Computed values

DFT (PBEsol) predicts that wurtzite AlN with Ga on 4.17% of the cation sites and Y on 4.17% of the cation sites (stress-free, one quasi-random Al44Ga2Y2N48 cell, uniform polarization reversal through the layered hexagonal structure) (remark: the same calculation in r2SCAN+rVV10 missed its lab check; real films switch at far lower fields) has an intrinsic coercive field from max. dE/dP along the path, forward switching of 27.3 MV/cm and an intrinsic coercive field from the maximum slope of the switching path, backward of 27.4 MV/cm. r2SCAN meta-GGA predicts that Pca2₁ ZrO2 with Mg on 6.25% and Ta on 12.5% of the cation sites (no applied stress, one quasirandom Zr26Ta4Mg2O64 supercell, single-domain homogeneous reversal by way of the T phase (P4_2/nmc)) (remark: the same calculation in r2SCAN+rVV10 missed its lab check; real films switch at far lower fields) has an intrinsic coercive field from max. dE/dP along the path, forward switching of 7.6 MV/cm and an intrinsic coercive field from the maximum slope of the switching path, backward of 10.1 MV/cm. r2SCAN meta-GGA predicts that wz-ZnO:Na,In with 25% Na and 25% In as percentages of all cation sites (zero stress, single Zn24Na12In12O48 SQS, homogeneous polarization switching via the nonpolar h-BN-like phase) (remark: the same calculation in r2SCAN+rVV10 missed its lab check; real films switch at far lower fields) has an intrinsic coercive field from max. dE/dP along the path, forward switching of 4.0 MV/cm and an intrinsic coercive field from the maximum slope of the switching path, backward of 5.5 MV/cm. DFT (PBEsol) gives vacancy-compensated Y-doped Pca2₁ HfO2, Y on 6.25% of cation sites and vacancies on 1.56% of O sites ((111) layer under equibiaxial strain of -1%, one Hf30Y2O63 special quasi-random cell, domain-wall-free switching through Pbcm with oxygen displaced across the cation layers) (remark: the same calculation in r2SCAN+rVV10 missed its lab check; real films switch at far lower fields) an intrinsic coercive field from max. dE/dP along the path, forward switching of 18.7 MV/cm and an intrinsic coercive field from the maximum slope of the switching path, backward of 18.0 MV/cm. r²SCAN+rVV10 predicts that vacancy-compensated Al-doped Pca2₁ ZrO2, Al on 12.5% of cation sites and vacancies on 3.12% of O sites ((111) layer under equibiaxial strain of +2%, one Zr28Al4O62 special quasi-random cell, domain-wall-free switching through Pbcm with oxygen displaced across the cation layers) (remark: this method missed its lab check; the polar phase is strongly distorted; real films switch at far lower fields) has an intrinsic coercive field from max. dE/dP along the path, forward switching of 17.2 MV/cm and an intrinsic coercive field from the maximum slope of the switching path, backward of 12.2 MV/cm. DFT-LDA predicts that wz-GaN with a cation-site In concentration of 8.33% ((0001)-oriented film at +1% epitaxial strain, biaxial, one Ga44In4N48 special quasirandom structure, uniform switching through the hexagonal layered (h-BN-type) phase) (remark: the same calculation in r2SCAN+rVV10 missed its lab check; real films switch at far lower fields) has an intrinsic coercive field from max. dE/dP along the path, forward switching of 42.0 MV/cm and an intrinsic coercive field from the maximum slope of the switching path, backward of 42.1 MV/cm. DFT (PBEsol) predicts that vacancy-compensated Gd-doped Pca2₁ HfO2, Gd on 6.25% of cation sites and vacancies on 1.56% of O sites ((111) epitaxial film, biaxial strain of -1%, alloy modelled by one Hf30Gd2O63 SQS, spatially uniform switching where the spacer layers turn polar and the polar layers turn into spacers) (remark: the same calculation in r2SCAN+rVV10 missed its lab check; real films switch at far lower fields) has an intrinsic coercive field from max. dE/dP along the path, forward switching of 13.7 MV/cm and an intrinsic coercive field from the maximum slope of the switching path, backward of 10.1 MV/cm. DFT-LDA predicts that wurtzite GaN with Zn on 8.33% of the cation sites and Ti on 8.33% of the cation sites ((0001) film at 0% biaxial strain, one quasi-random Ga40Zn4Ti4N48 cell, uniform polarization reversal through the layered hexagonal structure) (remark: the same calculation in r2SCAN+rVV10 missed its lab check; real films switch at far lower fields) has an intrinsic coercive field from max. dE/dP along the path, forward switching of 37.4 MV/cm and an intrinsic coercive field from the maximum slope of the switching path, backward of 36.8 MV/cm.